formula & space group & method & result \\
\hline
tetragonal Mn2OCl2 & I-4m2 & r2SCAN+U+rVV10 & formation energy -1.7 eV per atom \\
vacancy-ordered double perovskite Cs2WCl6 & Fm-3m & r2SCAN+U+rVV10 & spin polarisation of a current along its best direction 0.0 %; largest altermagnetic splitting 0.00 eV; mean altermagnetic splitting 0.000 eV \\